Simulation summary

Calculations on HfTiC2 (space group P4/nmm) with DFT (PBEsol) yield a c<sub>33</sub> of 544.0 GPa, a c<sub>44</sub> of 167.7 GPa, a Voigt-Reuss-Hill Poisson ratio ν<sub>VRH</sub> of 0.204, a longitudinal sound velocity v<sub>l</sub> (polycrystalline) of 7.314 km/s, a speed of sound (shear waves, polycrystal) of 4.461 km/s and an elastic Debye temperature θ<sub>D</sub> of 656.7 K.